Calculated properties

Calculations on a Zn atom (bonded to 4 O; 2.40 Å from the defect) at interstitial H (charge +1; as a hydroxyl; nearest metals Zn at 2.4 Å, Zn at 2.4 Å, Zn at 2.5 Å, Zn at 2.5 Å and In at 3.0 Å) in non-crystalline In-Zn oxide of metal composition In:Zn = 1:3 with r²SCAN (remark: not checked against measurements; a learned potential made the glass; includes a lasting rearrangement of the glass; without the cell's charged background, about 0.2 eV higher per unit of positive charge; with the core hole its sign may differ) yield a Zn 1s binding energy shift in the initial-state approximation, relative to the Zn mean in the pristine film of -0.19 eV and an initial-state zinc 1s core-electron binding energy minus that of the same atom without the defect of -0.07 eV.